{"formula": "Mg4Pt2GaSn", "sg": "P-6m2, No. 187", "xc": "PBEsol", "reflectance at 589 nm [%]": 53.27, "refractive index at 589 nm": 3.052, "extinction coefficient at 589 nm": 3.116, "refractive index at 193 nm": 1.162, "extinction coefficient at 193 nm": 1.884}
{"formula": "CsCuF4", "sg": "P4/mmm, No. 123", "xc": "MS-PBEl", "reflectance at 589 nm [%]": 4.640, "refractive index at 589 nm": 0.863, "extinction coefficient at 589 nm": 0.386, "refractive index at 193 nm": 1.321, "extinction coefficient at 193 nm": 0.022}
{"formula": "LuInSc2Tl4Se8", "sg": "C2/m, No. 12", "case": "at 2 gigapascals", "xc": "PBEsol", "reflectance at 589 nm [%]": 39.69, "refractive index at 589 nm": 4.298, "extinction coefficient at 589 nm": 0.661, "refractive index at 193 nm": 1.050, "extinction coefficient at 193 nm": 2.090}
{"formula": "ferberite (FeWO4)", "sg": "P2/c, No. 13", "case": "+2.25% biaxial strain parallel to (001)", "xc": "r2SCAN", "remark": "doubtful: two programs disagree under PBEsol", "reflectance at 589 nm [%]": 14.46, "extinction coefficient at 589 nm": 0.162, "extinction coefficient at 193 nm": 1.135}
{"formula": "MgCu3", "sg": "Pmmn, No. 59", "xc": "r2SCAN", "reflectance at 589 nm [%]": 82.29, "extinction coefficient at 589 nm": 4.172, "refractive index at 193 nm": 0.797, "extinction coefficient at 193 nm": 1.531}
{"formula": "WNi3", "sg": "P63/mmc, No. 194", "xc": "MS1", "reflectance at 589 nm [%]": 64.24, "refractive index at 589 nm": 5.353, "extinction coefficient at 589 nm": 4.417, "refractive index at 193 nm": 1.122, "extinction coefficient at 193 nm": 2.229}
{"formula": "TiAg6Al", "sg": "Pmm2", "xc": "r2SCAN", "reflectance at 589 nm [%]": 62.39, "refractive index at 589 nm": 3.373, "extinction coefficient at 589 nm": 4.093, "refractive index at 193 nm": 1.115, "extinction coefficient at 193 nm": 1.722}
{"formula": "MgIn2Se4", "sg": "I422, No. 97", "case": "at 4 gigapascals", "xc": "WC", "reflectance at 589 nm [%]": 37.29, "refractive index at 589 nm": 4.046, "extinction coefficient at 589 nm": 0.589, "refractive index at 193 nm": 1.604, "extinction coefficient at 193 nm": 2.257}